Calculated properties

As2LaNiPd (P4/nmm) by DFT (r2SCAN) → Im ε_inter at ħω = 3 eV 13, Im ε_inter at ħω = 5 eV 7.5
As3PSc4 (Cmmm) by DFT (r2SCAN) → Im ε_inter at ħω = 0.5 eV 3.4, Im ε_inter at ħω = 0.75 eV 0.61, Im ε_inter at ħω = 1 eV 4.1, Im ε_inter at ħω = 1.25 eV 16, Im ε_inter at ħω = 1.5 eV 16, Im ε_inter at ħω = 2 eV 14
Cd2GdYb (Fm-3m) by DFT (r2SCAN) → Im ε_inter at ħω = 3 eV 8.4, Im ε_inter at ħω = 5 eV 4.7
FePt6Sc (P4/mmm) by DFT (r2SCAN) → Im ε_inter at ħω = 0.5 eV 34, Im ε_inter at ħω = 0.75 eV 37, Im ε_inter at ħω = 1 eV 39, Im ε_inter at ħω = 1.25 eV 39, Im ε_inter at ħω = 1.5 eV 36, Im ε_inter at ħω = 2 eV 36
Au6Cu5Si (Immm) by DFT (r2SCAN) → Im ε_inter at ħω = 3 eV 8.0, Im ε_inter at ħω = 5 eV 5.4
Y3CuGa3Si2 (P-62m) by DFT (r2SCAN) → Im ε_inter at ħω = 0.5 eV 33, Im ε_inter at ħω = 0.75 eV 23, Im ε_inter at ħω = 1 eV 38, Im ε_inter at ħω = 1.25 eV 37, Im ε_inter at ħω = 1.5 eV 31, Im ε_inter at ħω = 2 eV 22
Fe3Pt2 (P4/mmm) by DFT (r2SCAN) → Im ε_inter at ħω = 3 eV 17, Im ε_inter at ħω = 5 eV 6.9
Ag3Au3In (P63/m) by DFT (r2SCAN) → Im ε_inter at ħω = 0.5 eV 169, Im ε_inter at ħω = 0.75 eV 70, Im ε_inter at ħω = 1 eV 37, Im ε_inter at ħω = 1.25 eV 21, Im ε_inter at ħω = 1.5 eV 12, Im ε_inter at ħω = 2 eV 5.7
Pd3Si2Y2 (C2/m) by DFT (r2SCAN) → Im ε_inter at ħω = 0.5 eV 51, Im ε_inter at ħω = 0.75 eV 47, Im ε_inter at ħω = 1 eV 27, Im ε_inter at ħω = 1.25 eV 19, Im ε_inter at ħω = 1.5 eV 17, Im ε_inter at ħω = 2 eV 16
Ag6Sc2Zr (C2/m) by DFT (r2SCAN) → Im ε_inter at ħω = 3 eV 9.9, Im ε_inter at ħω = 5 eV 8.1
Ba2InAl (Imm2) by DFT (r2SCAN) → Im ε_inter at ħω = 3 eV 14, Im ε_inter at ħω = 5 eV 3.4
Au5GaIn (P4/mmm) by DFT (r2SCAN) → Im ε_inter at ħω = 3 eV 6.3, Im ε_inter at ħω = 5 eV 4.8
Ag2Au8Ca (C2/m) by DFT (r2SCAN) → Im ε_inter at ħω = 0.5 eV 97, Im ε_inter at ħω = 0.75 eV 65, Im ε_inter at ħω = 1 eV 45, Im ε_inter at ħω = 1.25 eV 30, Im ε_inter at ħω = 1.5 eV 18, Im ε_inter at ħω = 2 eV 7.5
CuGa4RhY2 (Amm2) by DFT (r2SCAN) → Im ε_inter at ħω = 3 eV 14, Im ε_inter at ħω = 5 eV 9.3
CoSiV6 (Pm-3) by DFT (r2SCAN) → Im ε_inter at ħω = 3 eV 18, Im ε_inter at ħω = 5 eV 11
LaIrPdSn2 (P4/nmm) by DFT (r2SCAN) → Im ε_inter at ħω = 3 eV 10, Im ε_inter at ħω = 5 eV 9.4
MgNi5P3 (Cmcm) by DFT (r2SCAN) → Im ε_inter at ħω = 0.5 eV 71, Im ε_inter at ħω = 0.75 eV 42, Im ε_inter at ħω = 1 eV 33, Im ε_inter at ħω = 1.25 eV 29, Im ε_inter at ħω = 1.5 eV 25, Im ε_inter at ħω = 2 eV 18
BeCuP2Sc (P3m1) by DFT (r2SCAN) → Im ε_inter at ħω = 3 eV 12, Im ε_inter at ħω = 5 eV 9.3
AuBi2Ca (I4/mmm) by r2SCAN+rVV10 → Im ε_inter at ħω = 3 eV 10, Im ε_inter at ħω = 5 eV 5.9
Cu3NiY2 (Pmm2) by DFT (r2SCAN) → Im ε_inter at ħω = 3 eV 10, Im ε_inter at ħω = 5 eV 4.6
Ca8Pt2Sn (C2/m) by DFT (r2SCAN) → Im ε_inter at ħω = 0.5 eV 35, Im ε_inter at ħω = 0.75 eV 36, Im ε_inter at ħω = 1 eV 28, Im ε_inter at ħω = 1.25 eV 26, Im ε_inter at ħω = 1.5 eV 19, Im ε_inter at ħω = 2 eV 13
B4FeIr2Rh2Y2 (Fmmm) by DFT (r2SCAN) → Im ε_inter at ħω = 3 eV 12, Im ε_inter at ħω = 5 eV 8.8
InMgPdPt (F-43m) by DFT (r2SCAN) → Im ε_inter at ħω = 0.5 eV 61, Im ε_inter at ħω = 0.75 eV 19, Im ε_inter at ħω = 1 eV 6.8, Im ε_inter at ħω = 1.25 eV 3.4, Im ε_inter at ħω = 1.5 eV 3.0, Im ε_inter at ħω = 2 eV 4.8
Hf2Rh3Sn (P-3m1) by DFT (r2SCAN) → Im ε_inter at ħω = 0.5 eV 59, Im ε_inter at ħω = 0.75 eV 38, Im ε_inter at ħω = 1 eV 16, Im ε_inter at ħω = 1.25 eV 15, Im ε_inter at ħω = 1.5 eV 14, Im ε_inter at ħω = 2 eV 14